Simulation summary

1. LiMgAlO₃ (C2/m, No. 12): r2SCAN heat of formation -3.0 eV/atom
2. Li₈Pd₅H₆ (I4/mmm, No. 139): r2SCAN heat of formation -0.4 eV/atom
3. Ba₅P₃Cl (P6₃/mcm, No. 193): r2SCAN+rVV10 heat of formation -1.6 eV/atom
4. Ag₃NbS₄ (Pmn2₁, No. 31): r2SCAN heat of formation -0.6 eV/atom
5. PbCdF4 (I41/amd): r2SCAN heat of formation -2.5 eV/atom
6. Ba2ZnO2Te (P4/mmm): r2SCAN heat of formation -2.1 eV/atom
7. orthorhombic ScRuSi: PBEsol heat of formation -0.9 eV/atom
8. Na₂ScBr₄F (I4/m, No. 87): r2SCAN+rVV10 heat of formation -2.2 eV/atom
9. CsRbNb2N4 (Pbca): r2SCAN heat of formation -1.0 eV/atom
10. Mg₄Rh₄Ir₄Si₈H (Fmm2, No. 42), non-spin-polarized: r2SCAN heat of formation -0.7 eV/atom
11. 6R-TaS₂ (R3m, No. 160): rev-vdW-DF2 heat of formation -1.1 eV/atom; vs experiment: TaS2 (hexagonal): formation enthalpy -354 kJ/mol (298 K)
12. La₂PCl₂ (R3̄m, No. 166): r2SCAN+rVV10 heat of formation -2.3 eV/atom
13. Li₄SiS₄ (Pnma, No. 62): r2SCAN+rVV10 heat of formation -1.3 eV/atom
14. TbTh₂Al₆ (Cmmm, No. 65): r2SCAN heat of formation -0.5 eV/atom
15. BeCN₂ (Cmc2₁, No. 36): r2SCAN+rVV10 heat of formation -0.6 eV/atom
16. Ac2RuIn (Pmmn): r2SCAN heat of formation -0.3 eV/atom
17. Na3AlBr6 (R3): r2SCAN+rVV10 heat of formation -1.5 eV/atom
18. SrGa₄ (I4/mmm, No. 139): PBE heat of formation -0.4 eV/atom
19. AlTeI (Pnnm, No. 58): r2SCAN+rVV10 heat of formation -0.6 eV/atom
20. Tl₂CuAlCl₆ (R3, No. 146): r2SCAN+rVV10 heat of formation -1.4 eV/atom
21. Ir3P2 (P4/nmm): r2SCAN heat of formation -0.4 eV/atom
22. La₃SbS₃ (P2₁3, No. 198): r2SCAN+rVV10 heat of formation -2.2 eV/atom
23. Au₂InGa₂Pb (R3m, No. 160): r2SCAN+rVV10 heat of formation -0.1 eV/atom
24. Zr2Mo3Re (R-3m): PBE heat of formation -0.2 eV/atom
25. LuY₂Pt (Pnma, No. 62): r2SCAN heat of formation -0.7 eV/atom
26. YBi₂O₄I (P4/mmm, No. 123): r2SCAN+D4 heat of formation -2.1 eV/atom
27. Sr₂RhSbO₆ (P2₁/c, No. 14): r2SCAN+rVV10 heat of formation -2.2 eV/atom
28. Rb₄SiO₄ (P4₂/nmc, No. 137): r2SCAN heat of formation -2.1 eV/atom
29. (H₃O)Br (R3m, No. 160): r2SCAN heat of formation -0.8 eV/atom
30. CoCu₂Al₇ (P4/mnc, No. 128): r2SCAN heat of formation -0.3 eV/atom
31. YCuTe2 (P63mc): r2SCAN+rVV10 heat of formation -1.0 eV/atom
32. FeBe₃ (Pm3̄m, No. 221), non-spin-polarized: PBE heat of formation -0.2 eV/atom